Computed values

We ran DFT (PBEsol) on MoW2Si6 (space group #21) ((001) biaxial strain, ε = +1.5%) and found that its lowest zone-center optical phonon frequency (negative if imaginary) is 153.5 cm^-1.
We ran DFT (PBE) on zinc-blende AlP ([001] axis strained uniaxially by +1.5%) and found that its cell volume per atom is 21.0 Å3/atom.
We ran SevenNet-0+D3(BJ) (machine-learned potential) on Ga4TeSe3 (space group #156) ([0001] axis strained uniaxially by -0.5%) and found that its strain energy is 0.079 meV atom⁻¹ and its uniaxial stress (tension positive) is -0.202 GPa.
We ran vdW-DF-C09 on SnTi2SiO8 (space group #47) (pressurized to 16 GPa) and found that its computed Eg^dir is 1.274 eV.